Computed values

Q: What does HSE06 give for CdZn3Si2O8 (space group R-3m)?
A: The computed band gap is 3.92 eV.

Q: What does r2SCAN give for La2FeZnO6 (space group R-3) (at 15 GPa)?
A: The net magnetic moment μ is 0.40 μB per atom.

Q: What does PBEsol on HSE06 bands + SOC give for wurtzite ZnSe (space group P63mc) (+3% uniaxial strain along [1-100])?
A: The 300 K electron mobility averaged over x, y and z is 712.0 cm2/V·s, the electron mobility μ_e in the loading direction at room temperature is 703.4 cm2/V·s, the average electron mobility perpendicular to the stress at room temperature is 716.2 cm2/V·s, the hole mobility at room temperature averaged over x, y and z is 72.34 cm2/V·s, the hole mobility along the stress direction at room temperature is 38.90 cm2/V·s and the mean transverse hole mobility μ_h (⊥ loading axis, T = 300 K) is 89.05 cm2/V·s.
When ZnSe (F-43m) is measured, the hole mobility is 28 cm²/(V s) (300 K, undoped). When unstrained ZnSe (F-43m) is measured, the electron mobility is 0.054 m²/(V s), or 540 cm²/(V s) (300 K, Hall mobility, highest value).

Task: estimate the r2SCAN result for NiHf6Ge2 (space group P-62m) (+1% uniaxial strain along [0001], other dimensions held).
Answer: electronic DOS in a window of about ±0.2 eV centered on the Fermi energy 0.840 states/eV per atom, strain energy E_s 1.050 meV atom⁻¹ and longitudinal stress in uniaxial tension (+) or compression (−) 1.631 GPa

Q: What does r2SCAN give for magnesium gallium selenide (space group P-42m) (remark: doubtful)?
A: The hole conductivity effective mass (directional harmonic mean) is 0.849 mₑ.

Task: estimate the r2SCAN+rVV10 result for Au2NiSc3 (space group P4/mmm).
Answer: volume 17.9 Å³ per atom

Q: What does r2SCAN give for CoPdNi2 (space group R3m) (-1.2% biaxial strain in the (0001) plane)?
A: The net magnetic moment μ is 0.93 μB per atom.

Task: estimate the PBEsol+D3 result for Cs2SrCdCl6 (space group Fm-3m) (remark: without LO-TO splitting).
Answer: highest Γ-point phonon frequency 296 cm-1

Task: estimate the PBEsol result for Lu2Y2GaN5 (space group R-3m).
Answer: E_form -1.48 eV/atom

Task: estimate the HSE12 result for Pd3NiCo4Si4 (space group I-42m).
Answer: electronic DOS in a window of about ±0.4 eV centered on the Fermi energy 0.193 states/eV per atom, spin polarization around the Fermi energy 36.82 % and largest on-site spin moment 1.838 μ_B

Q: What does HSE12s give for CuCd2GaS4 (space group I-4)?
A: The computed band gap is 2.08 eV.

Q: What does PBEsol give for Hf6Se5S (space group P-62m)?
A: The computed band gap is 0.00 eV.

Q: What does HISS give for 3C-silicon carbide?
A: The computed direct band gap is 6.453 eV.
In experiments on it, the smallest direct gap is 6.0 eV (cubic, 300 K).

Task: estimate the N12-SX result for Al4NAs2Sb (space group I-42m) (at 0.5 GPa).
Answer: computed direct band gap 1.657 eV

Task: estimate the rVV10 result for HfOHI (space group R-3m).
Answer: C13 15.48 GPa, C33 64.79 GPa, C44 9.70 GPa and ν (Hill average) 0.302

Q: What does PBEsol give for ScIn5N6 (space group P3m1)?
A: The Hill shear modulus is 52.22 GPa, the Hill-averaged Young's modulus is 139.1 GPa, the C11 is 218.6 GPa, the C12 is 111.9 GPa and the C13 is 94.87 GPa.